a Ga vacancy with added H near the interface of amorphous HfO2 on amorphous InGa3Zn2O8, 3.0 Å into the amorphous InGa3Zn2O8 from interface 1 by HSE06 (remark: one site in one model; includes a wider rearrangement of the stack; the passivant doesn't stay bonded at the defect; its depth differs with its charge; not checked against measurements) → binding energy of H relative to interstitial H at 4.9 Å into the amorphous InGa3Zn2O8, positive for bound, E_F at the a-InGa3Zn2O8 midgap 0.09 eV